LDA predicts that RbAg<sub>3</sub>Te<sub>2</sub> (P-3m1) (remark: without LO-TO splitting) has a top optical phonon of 242 cm-1. PBEsol predicts that Sr<sub>2</sub>MgPbS<sub>4</sub> (P2/m) has a lowest optical phonon at the zone centre (negative if imaginary) of 65.49 cm⁻¹, a mean electronic relative permittivity of 6.424 and a long-wavelength refractive index (mean over directions) of 2.534.